At the r2SCAN meta-GGA level, monoclinic germanium dioxide(10-1) [#14] shows a surface energy σ of 1.52 J/m^2.

At the r2SCAN meta-GGA level, the (10-14) surface of MgHfO3 [R-3] shows a surface energy σ of 1.20 J/m^2.

According to r2SCAN meta-GGA, antifluorite dirhodium phosphide(100) has a surface energy σ of 2.00 J/m^2.

According to r2SCAN meta-GGA, hexagonal IrMnB(21-31) [#189] has a surface energy σ of 2.14 J/m^2.

According to r2SCAN meta-GGA, triclinic Fe13Si2(-111) [#2] has a surface energy σ of 2.46 J/m^2.

At the r2SCAN meta-GGA level, tetragonal Ge2SiO6(101) [#136] shows a surface energy σ of 1.41 J/m^2.

According to r2SCAN meta-GGA, orthorhombic ordered Ba0.5Sr1.5Si(012) [#31] (remark: may be polar) has a surface energy σ of 0.66 J/m^2.

At the r2SCAN meta-GGA level, the (105) surface of Sr2Ti2RuN5 [Immm] shows a surface energy σ of 1.19 J/m^2.

According to r2SCAN meta-GGA, trigonal AgNaF2(11-20) [#156] has a surface energy σ of 0.34 J/m^2.

At the r2SCAN meta-GGA level, cubic Ir3Fe(111) [#221] shows a surface energy σ of 2.30 J/m^2.

According to r2SCAN meta-GGA, tetragonal barium titanate(100) has a surface energy σ of 1.18 J/m^2.

According to r2SCAN meta-GGA, hexagonal Mn5Si3C(11-22) [#193] has a surface energy σ of 1.62 J/m^2.

At the r2SCAN meta-GGA level, the (210) surface of TiFeCoSi [F-43m] shows a surface energy σ of 2.65 J/m^2.

According to r2SCAN meta-GGA, baddeleyite-type tantalum oxynitride(11-1) has a surface energy σ of 1.44 J/m^2.

According to r2SCAN meta-GGA, rhombohedral NiFe4Nb2Zr(10-11) [#160] has a surface energy σ of 2.46 J/m^2.

According to r2SCAN meta-GGA, the (110) surface of Cs5CuGe2S8 [Immm] has a surface energy σ of 0.17 J/m^2.